| compound | space group | system | method | remark | result |
|---|---|---|---|---|---|
| a Si vacancy near the interface of HfO2/SiO2 on Si(001) | - | 7.2 Å into the Si from interface 1, the upper (001) face of Si against SiO2, at a site bonded to 4 Si | TASK | one site in one model; a nearby site is lower; a lower state of another sort isn't counted; the defect moves or rebonds away from this site; the same calculation in HSE06 missed its lab check | Et − Ev (0/-1), Si 0.38 eV |
| pristine Ta(110) | - | reacted Ru(EtCp)2 (split into C14H17Ru (on Ta) and H (on Ta)), coverage 0.81 per nm² | r²SCAN on r²SCAN+rVV10 geometries | other products may be lower | adsorbate-modified work function 3.45 eV |
| α-cristobalite SiO2(101) with 4.9 single silanols per nm² | - | reaction O-H* + Mg(EtCp)2 → O-Mg(EtCp)* + EtCpH (first ligand exchange), 1.63 nm² cell | RPBE//r²SCAN+rVV10 | r2SCAN+rVV10 missed its lab check on barriers | Ea as the largest rise from a minimum to a saddle point 0.58 eV; ΔE‡ relative to separated reactants 0.85 eV; reverse Ea, largest rise from a local minimum to a saddle along the reverse path 0.75 eV |
| pristine Co(0001) | - | surface Co atom (bonded to 9 Co, and to 2 C of the adsorbate; 0.2 Å above the adsorbate-free surface's top heavy atom) beside the adsorbed product of the step ZnEt2 → ZnEt* + Et*, coverage 1.19 per nm² | r²SCAN on r²SCAN+rVV10 geometries | the product may have lower forms | ground-state q_Bader(Co) 0.15 e; Bader atomic charge q(Co) in the core-hole final state, hole charge counted 0.03 e; local spin magnetic moment on Co in the ground state 1.79 μ_B; local spin moment of Co in the presence of the core hole 0.47 μ_B |
| gas-phase ligand-exchange reaction SiH(CH3)3 + SiCl(CH3)3 → SiHCl(CH3)2 + Si(CH3)4 | - | - | ωB97X-D3(BJ) | - | change in entropy from reactants to products at 298 K and 1 bar -3.3 J/(mol K); ZPE correction to ΔH_rxn 0.0 kJ mol⁻¹ |
| interstitial Si near the interface of Si4O5N2 on Si(001) | - | 0.3 Å into the amorphous Si4O5N2 from interface 1, bonded to 1 N + 3 Si at charge +2, bonded to 1 O + 2 Si at charge -2 | HISS | one site in one model; includes a wider rearrangement of the stack; the defect moves or rebonds away from this site; not converged with the cell's size; a charge may be bound only by the small cell; the same calculation in HSE06 missed its lab check | effective electron correlation energy, U_eff, of the defect in charge state 0 4.13 eV |
| a-InGaZnO4 model prepared by cooling at 270 K/ps | - | O atom (bonded to 1 In and 2 Ga; 2.89 Å from the defect) at an O vacancy (charge +2; the missing O was bonded to 1 In and 2 Ga; nearest metals Ga at 2.0 Å, In at 2.1 Å, In at 2.8 Å, Ga at 3.0 Å and Ga at 3.1 Å) | LAK on r²SCAN geometries | such values missed their lab check; a learned potential made the glass | NQCC C_Q for ¹⁷O 4.51 MHz |
| amorphous indium gallium zinc oxide with an atomic ratio of In:Ga:Zn = 1:4:1 | - | Ga atom (bonded to 5 O; 3.91 Å from the defect) at an O vacancy holding two H (charge +2; as one H on metal and a hydroxyl; the missing O was bonded to 1 In, 1 Ga and 2 Zn; nearest metals Zn at 1.9 Å, Zn at 2.0 Å, Ga at 2.2 Å, In at 2.4 Å and Ga at 3.5 Å) | r2SCAN | not checked against measurements; a learned potential made the glass; the structure isn't a minimum in HSE06; without the cell's charged background, about 0.2 eV higher per unit of positive charge; with the core hole its sign may differ | Ga 1s binding energy shift in the initial-state approximation, relative to the Ga mean in the pristine film 0.06 eV; initial-state Ga 1s core-level binding energy shift relative to the same atom in the defect-free structure 0.19 eV |
| a bilayer of PtSSe (S-Pt-Se from the bottom) on GaS in AbbA CbA stacking | - | sites lettered from the bottom, anions in capitals, strained to a common lattice | LDA | not checked against measurements | ΔE_stack w.r.t. AbbA BaC -19.54 meV per unit cell; vdW gap d_vdW (atomic plane to atomic plane) 2.642 Å; out-of-plane potential difference (top minus bottom, in vacuum) 364.4 mV; in-plane rigid-layer mode frequency 25.5 1/cm; interlayer breathing frequency ωLB in the rigid-layer model 27.7 1/cm |
| amorphous In-Zn oxide (In:Zn = 1:2) | - | O atom (bonded to 1 In and 2 Zn; 2.87 Å from the defect) at an O vacancy holding one H (charge -1; as H on metal; the missing O was bonded to 2 In and 2 Zn; nearest metals In at 1.9 Å, Zn at 2.1 Å, Zn at 2.1 Å, In at 2.2 Å and Zn at 3.5 Å) | r2SCAN | such values missed their lab check; a learned potential made the glass; it may ionize in a larger cell; metals trap two of the electrons, and in HSE06 such forms are almost never as stable as charge +1 | NQCC C_Q for ¹⁷O 4.53 MHz; electric field gradient asymmetry parameter 0.50 |
| α-aluminum(III) oxide | - | Cu–Ca defect pair (Cu_i–Ca_Al), charge -1, spin 1/2, about C3 symmetry, nucleus: Al with 3 O at 1.78 Å and 1 Cu at 2.14 Å, with the most spin | PBEsol on HSE06 geometries | this charge is never the stable one; the isotropic part lacks core polarization | ²⁷Al isotropic hyperfine coupling constant 856 MHz; ²⁷Al anisotropic hyperfine constant b (A∥ = a + 2b) 24.3 MHz |
| amorphous ternary oxide containing indium and gallium in a mole ratio of 1 to 5 | - | O atom (bonded to 2 Ga; 3.24 Å from the defect) at an O vacancy holding one H (charge -1; as H on metal; the missing O was bonded to 1 In and 2 Ga; nearest metals Ga at 1.3 Å, Ga at 1.8 Å, In at 2.4 Å, Ga at 3.1 Å and Ga at 3.6 Å) | LAK on r²SCAN geometries | such values missed their lab check; a learned potential made the glass; the structure isn't a minimum in HSE06; it may ionize in a larger cell; metals trap two of the electrons, and in HSE06 such forms are almost never as stable as charge +1 | NQCC C_Q for ¹⁷O -4.98 MHz |
| ZrS2 (zirconium disulphide) | P-3m1, no. 164 | 1T polytype, in shear on (0001) along [-1100], other stresses relaxed | r²SCAN+rVV10 | the indices depend on the axes' setting, which may be turned 180° about c from the usual one | energy increase ΔE relative to the unsheared crystal at 1.4% shear strain 0.1 meV atom⁻¹; energy increase ΔE relative to the unsheared crystal at 3.5% shear strain 0.9 meV atom⁻¹; energy increase ΔE relative to the unsheared crystal at 7% shear strain 3.6 meV atom⁻¹; energy increase ΔE relative to the unsheared crystal at 10.5% shear strain 7.5 meV atom⁻¹; energy increase ΔE relative to the unsheared crystal at 12.2% shear strain 9.7 meV atom⁻¹; energy increase ΔE relative to the unsheared crystal at 14% shear strain 11.9 meV atom⁻¹ |
| 4H-SiC | P63mc | S on C's site next to interstitial C, on the hexagonal site of C, net spin 1 μB at charge +1 and 0 μB at charge 0, in a metastable form at charge 0 | DD-r²SCAN | - | configuration-coordinate difference ΔQ between the q = +1 and q = 0 equilibrium geometries 1.90 amu^½ Å; max. atomic displacement, +1/0 0.27 Å |
| monolayer of MoS2, then modified (S replaced by F: 1.4 per nm²) | - | recoil ejection of F from the surface, kick along the outward normal to the F atom, which has 3 F-Mo bonds to the surface and lies 0.27 Å below the highest atom, 1.40 nm² cell at 0 K | HSE06 on r²SCAN geometries | not checked against measurements | vertical dissociation energy for removing a neutral fluorine atom at fixed geometry 4.11 eV |
| amorphous indium gallium zinc oxide with an atomic ratio of In:Ga:Zn = 5:1:3 | - | O atom (bonded to 2 In and 1 Zn at 2.00 to 2.20 Å), defect-free, quenched sample 6 | r2SCAN | such values missed their lab check; a learned potential made the glass | NQCC C_Q for ¹⁷O 3.03 MHz; electric field gradient asymmetry parameter 0.84 |
| amorphous ternary oxide containing gallium and zinc in a mole ratio of 5 to 1 | - | Ga atom (neighbours O at 1.84, 1.84 and 1.94 Å; H at 1.54 Å; nearest metal Ga at 2.96 Å; 1.54 Å from the defect) at an O vacancy holding one H (charge -1; as H on metal; the missing O was bonded to 3 Ga; nearest metals Ga at 1.8 Å, Ga at 1.8 Å, Ga at 1.9 Å, Zn at 3.6 Å and Ga at 3.6 Å) | HSE06 on r²SCAN geometries | such values missed their lab check; a learned potential made the glass; metals trap two of the electrons | quadrupole interaction constant C_Q of the ⁷¹Ga nucleus -33.0 MHz; electric field gradient asymmetry parameter 0.65 |
| amorphous In-Ga-Zn oxide (In:Ga:Zn = 1:3:2) | - | In atom (bonded to 5 O at 2.02 to 2.59 Å), defect-free, quenched sample 6 | HSE06 on r²SCAN geometries | such values missed their lab check, which had only other elements; a learned potential made the glass | C_Q(¹¹⁵In) -252 MHz |
| the reaction Al(CH3CH(CH2)CH3)2(acac)* → Al(CH3CH(CH2)CH3)2* + acac* on Al-terminated NiAl(100) | - | acac: acetylacetonate | r²SCAN+rVV10//rev-vdW-DF2 | this method puts whole depositions too far uphill | reaction energy with each species adsorbed separately 0.37 eV |
| amorphous ternary oxide containing indium and gallium in a mole ratio of 1 to 2 | - | mean spectrum of 8 random O atoms, defect-free, quenched sample 8, 1 eV broadening, energy scale calibrated to ZnO's measured peak | r²SCAN with a full core hole | such values missed their lab check; a learned potential made the glass | E_onset (O K-edge, σ = 0.25 Mb) 532.47 eV; centroid energy of the O K-edge absorption spectrum between 528 and 548 eV 538.77 eV; X-ray absorption peak energy Ep (O K edge, 1st of 2 peaks) 534.7 eV; position of the 2nd of 2 oxygen K-edge absorption peaks 537.0 eV |
| cubic yttrium sesquioxide | Ia-3, no. 206 | H–Al defect pair (H_i–Al_Y), charge +1, on the Y site with 6 O at 2.25 to 2.33 Å | r2SCAN | such values missed their lab check | initial-state O 1s core-level binding energy shift relative to the pristine crystal for an atom 1.4 Å from the defect center 0.81 eV; initial-state O 1s core-level binding energy shift relative to the pristine crystal for an atom 1.8 Å from the defect center 1.44 eV; initial-state O 1s core-level binding energy shift relative to the pristine crystal for an atom 2.2 Å from the defect center 0.48 eV; initial-state O 1s core-level binding energy shift relative to the pristine crystal for an atom 2.3 Å from the defect center 0.46 eV; initial-state O 1s core-level binding energy shift relative to the pristine crystal for an atom 2.8 Å from the defect center 0.59 eV; initial-state O 1s core-level binding energy shift relative to the pristine crystal for an atom 3.1 Å from the defect center -0.28 eV |
| MoC (molybdenum monocarbide) | P-6m2, no. 187 | Re diffusion by exchange with a vacancy, on Mo's site, paired with a vacancy of Mo, rich limits set by the pure elements or spontaneous vacancies, ignoring other compounds | PBEsol on r²SCAN geometries | the same calculation in r2SCAN missed its lab check; a structure wasn't relaxed in its final electronic state; diffusion in real samples may be far faster | Mo-rich activation energy for diffusion via equilibrium vacancies 9.70 eV; C-rich activation energy for diffusion via equilibrium vacancies 9.25 eV |
| amorphous In2O3 | - | In atom (bonded to 5 O; to 6 O without the defect; 2.47 Å from the defect) at an O vacancy holding one H (charge +1; as H on metal; the missing O was bonded to 4 In; nearest metals In at 2.3 Å, In at 2.4 Å, In at 2.5 Å, In at 2.6 Å and In at 3.5 Å) | r2SCAN | not checked against measurements; a learned potential made the glass; without the cell's charged background, about 0.2 eV higher per unit of positive charge; with the core hole its sign may differ | In 1s binding energy shift in the initial-state approximation, relative to the In mean in the pristine film 0.12 eV; initial-state In 1s core-level binding energy shift relative to the same atom in the defect-free structure 0.49 eV |
| Co_3 cluster on the clean m-WO3(001) surface | - | lowest form found, unreacted with the surface | rev-vdW-DF2 | the same calculation in r2SCAN+rVV10 missed its lab check; may include a change of the surface itself; an atom lies within the surface | average adatom–adatom binding energy per atom of the cluster, isolated-adatom reference (positive = attractive) -0.06 eV; ΔE for detaching one adatom to infinite separation on the surface -0.17 eV |
| amorphous ternary oxide containing gallium and zinc in a mole ratio of 2 to 1 | - | O atom (bonded to 3 Ga and 1 Zn; to 2 Ga and 1 Zn without the defect; 2.80 Å from the defect) at interstitial H (charge -1; as a hydroxyl; nearest metals Ga at 2.4 Å, Ga at 2.6 Å, Ga at 2.9 Å, Zn at 3.0 Å and Ga at 3.1 Å) | LAK on r²SCAN geometries | such values missed their lab check; a learned potential made the glass; metals trap two of the electrons | NQCC C_Q for ¹⁷O 2.18 MHz |
| sinoite (disilicon dinitride oxide) | - | N–F defect pair (N_O–F_O), charge +1, spin 1/2, about Cs symmetry, nucleus: O with 2 Si at 1.62 to 1.63 Å, 5.18 Å from the atom with the most spin, mean of 2 alike | r²SCAN on HSE06 geometries | in a test radical the isotropic part was over 25% off the all-electron value | isotropic part of the ¹⁷O hyperfine tensor -2.82 MHz; ¹⁷O dipolar hyperfine coupling T (A∥ = a_iso + 2T) -0.51 MHz |
| zincblende gallium monophosphide | F-43m, no. 216 | Br substitutional on P (Br_P) | r²SCAN with HSE06 band edges | - | most positive stable charge 2 e; lowest thermodynamically stable charge state 0.00 e |
| solid Re(Et)O3 | - | molecular crystal, space group P21/c, 4 formula units per primitive cell | rev-vdW-DF2 | this method missed its lab check on differences between like compounds; this functional's sublimation energies depend on the pseudopotentials | magnitude of the static lattice energy (vibrations neglected) 69.6 kJ mol⁻¹; ΔH_sub(298 K) 65.3 kJ mol⁻¹; crystal dissociation energy into unrelaxed monomers 70.3 kJ mol⁻¹; single-molecule energy change on optimisation in vacuo from the solid-state geometry -0.7 kJ mol⁻¹ |
| w-aluminium nitride | - | Zr–O defect pair (Zr_Al–O_N), charge -1, spin 1/2, about Cs symmetry, nucleus: Zr with 1 O at 2.11 Å and 4 N at 2.11 to 2.80 Å, part of the defect and with the most spin | DD-PBE0 on HSE06 geometries | - | Voronoi spin population of the atom 0.503 electrons |
| monoclinic hafnium(IV) oxide | P2_1/c, no. 14 | W–Sn defect pair (W_Hf–Sn_Hf), charge -1, spin 1/2, about C1 symmetry, nucleus: Sn with 6 O at 2.06 to 2.39 Å, part of the defect, 3.43 Å from the atom with the most spin | DD-PBE0 on HSE06 geometries | this charge is never the stable one; may be spin-contaminated | Voronoi spin population of the atom -0.374 electrons |
| Mg-doped monoclinic Hf0.5Zr0.5O2 (P21/c) with Mg on 3.12% of cation sites and charge-compensating vacancies on 1.56% of O sites | - | clamped to the polar phase's (001) plane at +3% biaxial strain, in its own lowest orientation, one quasi-random Zr16Hf15MgO63 cell | r²SCAN+rVV10 | not checked against measurements | energy above the polar Pca2_1 film -101.5 meV per formula unit |
| Hf(NMe2)4 adsorbed on GaN(10-10), with one F on each top Ga and one H on each top N | - | coverage 1.01 per nm², reacted: HfC8H25N4 (with H from the surface, on F) | rev-vdW-DF2//r²SCAN+rVV10 | not checked against measurements; other products may be lower | reactive adsorption energy relative to the gas-phase molecule (negative = exothermic) -1.95 eV |